Simulation summary

| formula | system | theory | result |
|---|---|---|---|
| h-BN | O-B pair (O_{N}–B_{N}), in the 0 charge state with spin 1/2, roughly C1 point symmetry, at the measured lattice | DD-PBE0 on HSE06 geometries | total spin population on the B atoms 0.83 electrons; total spin population on the N atoms 0.16 electrons; total spin population on the O atoms 0.01 electrons |
| beta-SiC | vacancy-B pair (V_{C}–B_{C}), 3C structure, spin-1/2 center with net charge 0 and roughly Cs symmetry | DD-PBE0 on HSE06 geometries | total spin population on the B atoms 0.00 electrons; total spin population on the C atoms 0.31 electrons; total spin population on the Si atoms 0.69 electrons |